Simulation summary

According to SevenNet-0 (machine-learned potential), Co3NiSi8 (C2/m) ((001)-plane biaxial strain: +1%) has a volume of 13 Å³/atom.
According to PBE+D3(BJ), CsRbFCl (P4mm) (remark: doubtful) has a hole mass (harmonic mean over directions) of 4.394 m_e.
According to HSE06, HfZnO3 (R32) ([0001] axis strained uniaxially by +2.25%) has a calculated smallest direct gap of 5.427 eV.
According to LDA, YPb2 (P6/mmm) (remark: doubtful) has a density of states at the Fermi level of 0.592 states/eV per atom.